- Cr2AlAs (P2_1), +3% equibiaxial strain in (100), other strain components zero: DFT (PBEsol) (remark: doubtful) mean nearest-neighbour distance 2.417 Å, minimum first-shell distance around Al 2.514 Å, largest Al–ligand distance in the first coordination shell 3.133 Å